{"formula": "cadmium mercury selenide Cd2HgSe3", "sg": "R3", "case": "Ga substitutional on Cd (Ga_Cd) (site 2 of 2), 1 out of 8", "xc": "HSE06 hybrid DFT", "remark": "doubtful", "substitution energy [eV]": 0.80}
{"formula": "molybdenum gallium carbide Mo2Ga2C", "sg": "P6_3/mmc", "case": "Sn substitutional on Ga (Sn_Ga), 1 out of 16", "xc": "DFT-LDA", "remark": "doubtful: it includes the strain energy of another functional's geometry", "substitution energy [eV]": 0.33}
{"formula": "B2 CoFe", "sg": "Pm-3m", "case": "Au substituting for Co, 1 in 16", "xc": "SCAN+rVV10", "remark": "doubtful: it includes the strain energy of another functional's geometry", "substitution energy [eV]": 1.02}
{"formula": "SrGa4O7", "sg": "C2/c", "case": "Sc substituting for Ga (site 2 of 2), 1 in 8", "xc": "MS1", "remark": "doubtful: it includes the strain energy of another functional's geometry", "substitution energy [eV]": -3.45}
{"formula": "ClSbSe", "case": "I substitutional on Se (I_Se) in a sheet, 1 out of 10", "xc": "PET-OMat-S (machine-learned potential)", "substitution energy [eV]": 0.15}
{"formula": "intermetallic Pd5Au6", "sg": "C2/m", "case": "Cu substitutional on Pd (Cu_Pd) (next to 6 Au and 6 Pd), 1 out of 15", "xc": "PET-OMAD-S (machine-learned potential)", "substitution energy [eV]": -0.08}
{"formula": "lead(IV) oxide (PbO2)", "sg": "Pnma", "case": "Br substitutional on O (Br_O) (4-fold site), 1 out of 16", "xc": "SevenNet-l3i5 (machine-learned potential)", "substitution energy [eV]": 1.60}
{"formula": "cubic indium digermanate", "case": "Li substitutional on Ge (Li_Ge), 1 out of 8", "xc": "r2SCAN+rVV10", "remark": "doubtful: it includes the strain energy of another functional's geometry", "substitution energy [eV]": 6.81}